Computed values

rhombohedral Li2AgIn2 [R3m, rhombohedral] by PBE → formation energy -0.25 eV per atom